r²SCAN+rVV10 gives C7H5NO5Pb in P21/c an elastic stiffness constant C<sub>44</sub> of 4.7 GPa, an elastic stiffness constant C<sub>55</sub> of 3.6 GPa, an elastic stiffness constant C<sub>66</sub> of 18.3 GPa, an elastic stiffness constant C<sub>15</sub> of 6.3 GPa, an elastic stiffness constant C<sub>25</sub> of 2.2 GPa and an elastic stiffness constant C<sub>35</sub> of 0.5 GPa.